First-principles data

With DFT-r2SCAN, we obtain for α-boron suboxide an E<sub>form</sub> of -0.75 eV atom⁻¹.
With DFT-r2SCAN, we obtain for potassium lutetium manganese oxide (K<sub>2</sub>Lu<sub>2</sub>MnO<sub>5</sub>) in R3m a max. atomic moment of 3.92 μB, a saturation magnetization of 0.00 T and an energy change from FM to the most stable non-FM ordering of -182 meV per magnetic atom.